Simulation summary

Within SCAN, RuTiTaO6 (P4_2nm, no. 102) (remark: doubtful: it includes the strain energy of another functional's geometry) is found to have an enthalpy of formation of -2.6 eV/atom.
Within GAM, V2Ta3Si4 (P2_1/c, no. 14) (remark: doubtful: it includes the strain energy of another functional's geometry) is found to have an enthalpy of formation of -1.0 eV/atom.